Within LAK on r2SCAN geometries, a Ga atom (neighbours O at 1.87, 1.88, 1.95 and 2.01 Å; H at 2.12 Å; nearest metal Ga at 2.63 Å; 1.9 Å from the defect) at an O vacancy holding one H (charge 0; as H on metal; the missing O was bonded to 3 Ga; nearest metals Ga at 1.7 Å, Ga at 1.9 Å, Ga at 2.1 Å, Ga at 2.8 Å and Ga at 3.1 Å) in non-crystalline Ga2O3 (remark: a learned potential made the glass; this form is never the stable one in HSE06) is found to have a net s spin on the atom (in its PAW sphere) of 0.059 electrons, a net p spin on the atom (in its PAW sphere) of 0.044 electrons and a net d spin on the atom (in its PAW sphere) of 0.013 electrons. Within transition-state theory on optB88-vdW//r2SCAN+rVV10 (no better than guessing on published processes), the initial uptake of bis(cyclopentadienyl)dimethylhafnium after the inhibitor bis(dimethylamino)dimethylsilane (100 Pa; a layer with a one-molecule gap in each cell wherever it stays) on bare Cu(111) as against amorphous HfO2 with 6.7 × 10¹⁴ OH/cm² (precursor pressure of 10 Pa) (remark: r2SCAN+rVV10 missed its lab check on sticking probabilities; first steps on ideal surfaces, not a film's selectivity; one patch of a glass that a learned potential made; the limits are for a further step that takes 1 s or no time; this approach missed its lab check on selectivity; uptake on Cu(111) may be too high; uptake on HfO2 is rough) is found to have a lower limit of log10 of the uptake rate on Cu(111) over that on HfO2 (150 °C) of -11.8, a lower limit of log10 of the uptake rate on Cu(111) over that on HfO2 (250 °C) of -6.2, a lower limit of log10 of the uptake rate on Cu(111) over that on HfO2 (350 °C) of -5.0, a upper limit of log10 of the uptake rate on Cu(111) over that on HfO2 (150 °C) of -1.9, a upper limit of log10 of the uptake rate on Cu(111) over that on HfO2 (250 °C) of -1.3 and a upper limit of log10 of the uptake rate on Cu(111) over that on HfO2 (350 °C) of -0.9.